Simulation summary

Q: What does r2SCAN meta-GGA give for Nb in fcc Cu at the Σ = 11 symmetric tilt boundary, GB plane (113), rotation axis [1-10] (Cu substitutional site, 1.2 Å off the boundary plane, 1 solute/0.85 nm²) (remark: this method missed its lab check)?
A: The solute segregation energy, referenced to a substitutional site in bulk Cu (negative values favour segregation) is -0.16 eV.